Computed values

| Formula | Space group | System | Functional | Defect formation enthalpy ΔHf [eV] |
|---|---|---|---|---|
| Mn8Sb15O33As | Pm, monoclinic | neutral O vacancy defect, O-rich limit | r²SCAN+U | 1.32 |
| Nd7CO10 | P-1, triclinic | neutral Nd vacancy defect, Nd-rich limit | r2SCAN | 6.49 |
| Mn2NiAl | F-43m | neutral Mn vacancy, Mn-rich | r2SCAN | 0.21 |
| ZnCd2HgO4 | P3m1, trigonal | neutral Cd vacancy defect, Cd-rich limit | r2SCAN | 4.85 |
| MnLaSb2 | P4/nmm, tetragonal | neutral Mn vacancy defect, Mn-rich limit | r2SCAN | 0.40 |
| RuNiTc2 | Cmcm, orthorhombic | neutral Ni vacancy defect, Ni-rich limit | r2SCAN | 2.71 |
| Sr4Sb2Te | I-42d, tetragonal | neutral Te vacancy defect, Te-rich limit | r²SCAN+rVV10 | 4.59 |
| Al4Pd2Ni13Ta | P4_2/m, tetragonal | neutral Al vacancy defect, Al-rich limit | r2SCAN | 3.51 |